Simulation summary

orthorhombic ZrCr5MoP4 (Amm2, #38); AM05 (remark: doubtful: it includes the strain energy of another functional's geometry); E_mix (ref. ZrCr6P4 and ZrMo6P4, both P-6m2): -2.829 meV atom⁻¹